DFT results

crystal & system & functional & remark & d$_{TS}$(Ru-O), breaking bond [Å] & imaginary frequency of the transition state (magnitude, rigid slab) [cm-1] & transition-state net Bader charge of the adsorbate [e] & change in forward activation energy on including zero-point energy [eV] \\
\hline
the reaction Ru(CO)4* → Ru(CO)3* + CO* on Ru(0001) precovered with 5.9 O per nm² & 1.02 nm² cell & rev-vdW-DF2 & the layer rearranges into a higher form than its reference, and a lower one may exist & 2.97 & 47 & -0.54 & -0.03 \\